Compound & Space group & Functional & Calculated smallest direct gap [eV] & Crystal density [g/cc] & E$_{compound}$ − E$_{competing}$ phases [meV/atom] & experiment \\
\hline
Cu$_3$(AsO$_4$)$_2$ & P$\bar{1}$ & HSE06 & 3.95 & 4.86 & -15 & Cu3(AsO4)2 (lammerite, P21/c): density = 5.18 g/cm³ \\